rhombohedral CdMoCl<sub>6</sub> (cadmium molybdenum chloride) (R-3m) was studied in rev-vdW-DF2, where its enthalpy of formation equals -1.0 eV atom⁻¹. Within DFT (PBEsol), a sheet of LaTe<sub>2</sub>I<sub>2</sub> (on the lattice of HfTe2I2) (remark: doubtful) is found to have a hole effective mass (harmonic mean over directions) of 0.555 mₑ.